First-principles data

* HfO2 [P42/nmc], -3% biaxial strain in the (001) plane: PBEsol out-of-plane strain ε<sub>⊥</sub> for the (001) orientation 1.536 %